Computed values

With r2SCAN + Boltzmann transport with a constant relaxation time, we obtain for A15 Mo₃Sn (Pm3̄n) (cell and coordinates from the r²SCAN meta-GGA) (remark: this method missed its lab check on Hall coefficients for a constant mean free path; the mean Hall coefficient's sign depends on the scattering that is assumed) an ordinary low-field Hall coefficient RH at 295 K (negative for electrons) of 0.763 ×10⁻¹⁰ m³/C.
Calculations on the etch step (*Ge)2(*SiH)Ge(OH) + H2O(g) → (*Ge)2Ge(OH)2 + *SiH2 (H2O breaking the Ge-Si dimer bond) on Si0.5Ge0.5(100)-(2×1), with one H on each dimer atom (1.22 nm² cell) with r2SCAN+rVV10 (remark: this method missed its lab check on barriers; one random arrangement of the alloy) yield an energy barrier from the adsorbed state of 1.43 eV, an ETS − E_separated reactants of 0.93 eV and an activation energy of the reverse reaction of 1.34 eV.
With r2SCAN-D4//ωB97X-D3(BJ), we obtain for SiH₂I⁺ formation from gas-phase SiH₂BrI (e⁻ + SiH₂BrI → SiH₂I⁺ + Br + 2e⁻) (remark: not checked against measurements) a thermochemical reaction threshold ΔE(0 K) of 11.57 eV.
Calculations on layered hexagonal (held flat) Ga0.75Sc0.25N with Y on 4.17% of the cation sites (stress-free, one quasi-random Ga34Sc12Y2N48 cell) with r2SCAN+rVV10 (remark: not checked against measurements) yield an energy relative to the wurtzite-type (B4) structure of 243.4 meV per formula unit.
Calculations on the gas-phase reaction Al(C2H5)2Cp → AlH(C2H5)Cp + C2H4 with optB88-vdW//PBE0-D3(BJ) (remark: the same calculation in ωB97M-V missed its lab check on main-group barriers) yield an Eyring activation enthalpy at 298 K (single step) of 130.1 kJ mol⁻¹.
Calculations on the reaction NH3(g) → N(surface) + 3/2 H2(g) on N-covered Al(110) at a coverage of 17.8 N atoms/nm², starting from the clean surface (0.90 nm² supercell) with r2SCAN+rVV10 (remark: this method missed its lab check; a rebuilt layer, which a real surface needn't reach) yield a ΔEr averaged over coverage from 0 to this value of -1.43 eV.
Calculations on an isolated [100] nanowire with a diameter of 0.96 nm, made of cobalt monoaluminide (CoAl) (Pm3̄m) (18 atoms/cell, cell formula Al₉Co₉) with r2SCAN on rescaled PBEsol geometries (remark: this method missed its lab check on elements' work functions) yield a WF of 4.30 eV.
Calculations on the aqueous cleavage of the Si-O bond of Si(CH3)3-OSi(OH)3 (a cluster model of a silylated oxide or low-k film) by HF with H3PO4 (direct mechanism with no adduct intermediate, 3 additional explicit waters, preformed etchant complex at 1 mol/L) with ωB97M-V/SMD//B3LYP-D4 (remark: this method missed its lab check) yield a gas-phase electronic contribution to ΔG‡ at 25 °C of 15.0 kJ mol⁻¹, a solvation part of ΔG_act (continuum model, T = 25 °C) of 15.3 kJ mol⁻¹, a ΔZPE‡ at 25 °C of 4.0 kJ mol⁻¹, a thermal correction to ΔH‡ at 25 °C (ZPE not included) of -0.3 kJ mol⁻¹ and a −TΔS contribution to ΔG‡ at 25 °C of 57.4 kJ mol⁻¹.
Calculations on an intermediate of the gas-phase oxidative addition Rh(C2H4)Cp + H2 → RhH2(C2H4)Cp (singlet state, old and new bonds both present) with PW6B95-D3(BJ)//ωB97X-D3(BJ) (remark: not checked against measurements) yield a relative enthalpy at 298 K (vs. separated reactants) of -90.9 kJ mol⁻¹.
With r2SCAN+rVV10//rev-vdW-DF2, we obtain for the reaction Mo(CH2CHCH2)Cp(CO)2* + O* → Mo(CH2CHCH2)(CO)2* + cyclo[CH(O)CHCHCHCH]* on Mo(321) (remark: the same calculation in rev-vdW-DF2 missed its lab check; the barrier may be far too high, as the path may not begin at the reactant's lowest pose; only an estimate, as no saddle converged) a transition-state energy relative to the separately adsorbed reactants of 4.22 eV.
Calculations on gaseous Mo(OMe)4 with PBE0-D3(BJ) (remark: a ground state's spin is unsure) yield an energy of the triplet relative to the singlet of -7.9 kJ mol⁻¹.
With r2SCAN-D4//ωB97X-D3(BJ), we obtain for the gas-phase dissociative electron attachment e⁻ + acac → CH3CCHC(O)CH3⁻ + O (parent molecule: the neutral radical of the acetylacetonato ligand) (remark: not checked against measurements) a thermochemical reaction threshold ΔE(0 K) of 4.21 eV.
Calculations on the reaction B2* → 2 B* on Si-terminated MnP-type RhSi(011) (axes b < a < c) with r2SCAN+rVV10//rev-vdW-DF2 (remark: the same calculation in rev-vdW-DF2 missed its lab check; the saddle has no imaginary mode on a rigid slab) yield an intrinsic activation energy of the surface step, from the adsorbed reactant of 1.29 eV.
With PBEsol on rescaled r2SCAN geometries, we obtain for a pair of substitutional titanium (replacing aluminum) and interstitial oxygen atoms in copper dialuminide (CuAl₂) (I4/mcm) (θ phase structure, 96-site supercell, 2.05 Å apart, sharing no host neighbours, O beside 3 Al) (remark: not checked against measurements; the interaction reaches far, so further shells and periodic images may matter; may not be converged with the k-mesh) a binding energy (positive for attraction) of 0.030 eV.
With r2SCAN-D4//ωB97X-D3(BJ), we obtain for the gas-phase oxidative addition Ir(C2H4)(acac) + H2O → IrH(C2H4)(acac)(OH) (acac: acetylacetonate) (remark: the same calculation in ωB97M-V missed its lab check on transition metals' reaction enthalpies) a ΔHr(T = 298 K) of -134.0 kJ mol⁻¹.
Calculations on wurtzite GaN with Dy on 4.17% of the cation sites (stress-free, one quasi-random Ga46Dy2N48 cell) with r2SCAN+rVV10 yield a unit-cell volume per cation site of 23.09 Å³, a lattice parameter ratio c/a of 1.624 and a u_avg (wurtzite internal parameter) of 0.3775.
Calculations on the reaction [Al(N(CH3)2)3]2(g) + Ti(N(CH3)2)2Cl2(g) → TiAl(s) + Al(N(CH3)2)Cl2(g) + 1/2 HN(CH3)2(g) + 13/2 CH3NCH2(g) + 3 H2(g) with ωB97M(2) with measured sublimation enthalpies and rev-vdW-DF2's formation energy of the solid (remark: the same calculation in ωB97M-V missed its lab check) yield a ΔH(298 K) of reaction of 10.93 eV.
Calculations on the P21/c monoclinic phase of Hf₀.₅Zr₀.₅O₂ with Ca dopants at 3.12% of cation sites and charge-neutralizing O vacancies at 1.56% of sites (εxx = εyy = -2% referred to the polar phase's (001) plane, this phase's own lowest-energy orientation, one SQS realization, Zr₁₆Hf₁₅CaO₆₃) with DFT (LDA) (remark: not checked against measurements) yield a direction-averaged clamped-strain static permittivity of 17.4, a clamped out-of-plane static dielectric constant with the long axis normal to the film and the 2-fold axis in-plane of 14.9, a direction-averaged optical permittivity of 5.11, a smallest principal static relative permittivity, strain-clamped of 14.7, a second-largest principal static permittivity at constant strain of 18.3 and a largest principal low-frequency dielectric constant, clamped (fixed strain) of 19.3.
With r2SCAN ΔSCF on r2SCAN+rVV10 geometries, we obtain for a C atom (bonded to 2 H, N and C) of intact adsorbed HNEtMe on clean RuAl(110) slab (adsorbed at a surface density of 1.00 × 10¹⁴ per cm²) (remark: not checked against measurements) a core-level C 1s binding-energy shift (relative to C bonded to 2 H, N and C in gaseous HNEtMe, after adding the adsorbate-free surface's work function) of -0.38 eV, an initial-state part of the C 1s shift (relative to C bonded to 2 H, N and C in gaseous HNEtMe, after adding the adsorbate-free surface's work function) of 1.73 eV and a final-state (screening) part of the C 1s shift (relative to C bonded to 2 H, N and C in gaseous HNEtMe, after adding the adsorbate-free surface's work function) of -2.11 eV.
With rev-vdW-DF2//r2SCAN+rVV10, we obtain for the reaction ZnCl2(PEt3)* + PEt3(g) → ZnCl2(PEt3)2* at a top Zn atom (originally bonded to 3 O) on bare (101̄0) face of hexagonal wurtzite ZnO (1.34 nm² supercell) (remark: not checked against measurements; a state may be metastable) a ΔE of ligand uptake of -1.13 eV.
Calculations on the Sn_C defect in 4H-carborundum (4H, hexagonal carbon site, neutral charge state, defect density 1e20 cm⁻³) with r2SCAN + T-matrix and Boltzmann transport (remark: this method missed its lab check) yield an average phonon-defect scattering rate at 2 THz due to the mass difference only of 1.3 ns⁻¹, an average phonon-defect scattering rate at 3 THz due to the mass difference only of 11 ns⁻¹, an average phonon-defect scattering rate at 4 THz due to the mass difference only of 78 ns⁻¹, an average phonon-defect scattering rate at 6 THz due to the mass difference only of 310 ns⁻¹, an average phonon-defect scattering rate at 8 THz due to the mass difference only of 79 ns⁻¹ and an average phonon-defect scattering rate at 12 THz due to the mass difference only of 76 ns⁻¹.
Calculations on an O atom (bonded to 1 In, 1 Ga and 2 Zn; 3.61 Å from the defect) at interstitial H (charge +1; as a hydroxyl; nearest metals Ga at 2.4 Å, In at 2.5 Å, Ga at 2.5 Å, Zn at 2.6 Å and Ga at 2.9 Å) in amorphous mixed oxide of indium, gallium and zinc in the atomic proportions 2:2:1 with LAK on r2SCAN geometries (remark: such values missed their lab check; a learned potential made the glass) yield a ¹⁷O quadrupole coupling constant (C_Q) of -1.52 MHz.
Calculations on a substitutional chlorine impurity on a host site 4.5 Å below the stepped (211) face of rhodium with rev-vdW-DF2 (remark: this method missed its lab check on pure metals) yield an E_f(Cl_Rh) vs. HCl(g) − 0.5 H₂(g) and solid Rh of 3.44 eV.
With r2SCAN+rVV10//rev-vdW-DF2, we obtain for the dissociation of SiF₂CH₃* into SiFCH₃* and F* on Si-terminated hexagonal MoSi₂(101̄1) (remark: the same calculation in rev-vdW-DF2 missed its lab check; no saddle was found on the path; the top lies below the separated reactants or products) a forward barrier on the proposed reaction coordinate, measured from the adsorbed reactant of -0.01 eV.
With LAK on r2SCAN geometries, we obtain for an O atom (bonded to 2 Ga and 1 Zn; 2.48 Å from the defect) at interstitial H (charge -1; as a hydroxyl; nearest metals Ga at 2.3 Å, In at 2.4 Å, Ga at 2.4 Å, Ga at 2.6 Å and In at 3.0 Å) in amorphous InGaZnO4 (remark: such values missed their lab check; a learned potential made the glass; metals trap two of the electrons, and in HSE06 such forms are almost never as stable as charge +1; includes a lasting rearrangement of the glass; the sign means little, as η is near 1) a ¹⁷O quadrupole coupling constant (C_Q) of -3.88 MHz.
Calculations on the band of the symmetric P-H stretch of PH2 bonded to Si (one mode per cell) at the reacting site after the step PH3(g) → PH2* + H* (at an adatom and the nearest rest atom (bare Si and bare Si)) on clean Si(111)-2×2 with adatoms (1.5 nm² cell) with rev-vdW-DF2 (remark: the product may have lower forms) yield a harmonic frequency ω of 2258 cm⁻¹.
Calculations on the Taᵢ defect in YAG (yttrium aluminium garnet) (Ia3̄d) with DD-RSH-CAM (remark: a lower state may be missing; spin-orbit coupling matters here, and is left out; less sure for a partly filled d or f shell; the host's gap may be too wide; this method missed its lab check) yield a (4+/3+) transition level above the valence band of 5.11 eV, a (4+/3+) transition level below the conduction band of 2.98 eV, a (3+/2+) triple donor level above the valence band of 5.70 eV, a (3+/2+) triple donor level below the conduction band of 2.39 eV, a (2+/+) double donor level above the valence band of 6.34 eV and a (2+/+) double donor level below the conduction band of 1.75 eV.
With detailed balance with unit sticking on r2SCAN+rVV10//rev-vdW-DF2, we obtain for cyclo-[CH(SiI₃)CHCHCHCH] on Si-terminated NbSi₂(101̄2) (remark: the same calculation in rev-vdW-DF2 missed its lab check on binding energies) a lg(k_des/s⁻¹) at T = 200 °C of 2.3, a lg(k_des/s⁻¹) at T = 300 °C of 5.4 and a lg(k_des/s⁻¹) at T = 400 °C of 7.5.
With transition-state theory on r2SCAN+rVV10, we obtain for the reaction [C2H3O2]* + Mo(C6H6)2 → [C2H3O2]Mo(C6H6)* + C6H6 at a full inhibitor layer of acetic acid (bound by AcOH + NH2* → C2H3O2* + NH3; 4.3 per nm²), less one molecule per cell, on NH₂/NH-terminated amorphous Si₃N₄ (4.3 NH₂/nm², 4.3 NH/nm²) (10 Pa gas pressure, 1.16 nm² cell) (remark: not checked against measurements; a structure isn't fully relaxed; from a constrained structure, not a true saddle; its edge-sharing tetrahedra may be unusually reactive; one patch of a glass that a learned potential made; the separated products may be too high; the slab has a lower form; the true top may be higher; with estimated vibrations) a log10 of the net rate per site in s⁻¹ at 150 °C, for this reaction in the absence of competing ones of 0.3, a log10 of the net rate per site in s⁻¹ at 250 °C, for this reaction in the absence of competing ones of 0.2 and a log10 of the net rate per site in s⁻¹ at 350 °C, for this reaction in the absence of competing ones of 0.1.
With r2SCAN+rVV10, we obtain for the reaction Be (adatom) + Ga (top layer) → Be (top layer) + Ga (adatom) (incorporation of an adatom) on clean (101̄0) face of GaN (1.32 nm² supercell) an average Be adatom–substrate bond length of 2.28 Å and an average Be–host bond length for Be in the top layer of 1.69 Å.
With PBE0-D3(BJ), we obtain for gaseous WF(OH)5 a molecular dipole of 1.51 D, a HOMO level of -9.09 eV, a calculated E_gap (HOMO-LUMO) of 6.47 eV, a vibrational zero-point energy of 189.5 kJ mol⁻¹, a standard entropy S° at 298 K of 408 J/(mol K) and a harmonic wavenumber of the strongest infrared band of 653 cm⁻¹.
Calculations on the Hᵢ-As_Ge associate in argutite (germanium(IV) oxide) (charge state 0) with DFT (r2SCAN) (remark: such values missed their lab check) yield an initial-state O 1s core-level binding energy shift relative to the pristine crystal for an atom 2.6 Å from the defect center (higher value of 2 inequivalent site types at that distance) of 0.13 eV, an initial-state chemical shift of the germanium 2p binding energy for one atom 2.7 Å from the centre of the defect, referenced to the perfect lattice of 0.17 eV, an initial-state chemical shift of the germanium 2p binding energy for one atom 2.8 Å from the centre of the defect, referenced to the perfect lattice of 0.01 eV, an O 1s binding energy shift from the defect-free crystal in the initial-state approximation, for one atom 2.8 Å from the defect centre (lower value of 2 site types at this distance) of -0.17 eV, an initial-state O 1s core-level binding energy shift relative to the pristine crystal for an atom 2.8 Å from the defect center (higher value of 2 inequivalent site types at that distance) of 0.21 eV and an initial-state chemical shift of the oxygen 1s binding energy for one atom 3.1 Å from the centre of the defect, referenced to the perfect lattice of 0.22 eV.